Task: estimate the phonons alone in PBEsol, at 300 K result for GeP3 (R-3m).
Answer: mean free path of electrons at 300 K 10.3 nm